DFT results

monoclinic SnGeTe₂ (space group Cm) by GLLB-SC → calculated minimum direct energy gap 0.491 eV
monoclinic Sn₂ZnO₃ (100) (space group C2/m), 4.4 Å thin film by HSE06@PBE → calculated minimum direct energy gap 1.715 eV